First-principles data

HSE06 on r²SCAN geometries predicts that an In atom (bonded to 4 O and 1 H; to 5 O without the defect; 2.27 Å from the defect) at an O vacancy holding two H (charge +2; as one H on metal and a hydroxyl; the missing O was bonded to 2 In, 1 Ga and 1 Zn; nearest metals Ga at 1.9 Å, Zn at 2.1 Å, In at 2.3 Å, In at 2.5 Å and Zn at 3.3 Å) in amorphous InGaZnO$_{4}$ cooled from the melt at 3 K/ps (remark: such values missed their lab check, which had only other elements; a learned potential made the glass) has a ¹¹⁵In NMR quadrupolar coupling parameter C_Q of 337 MHz.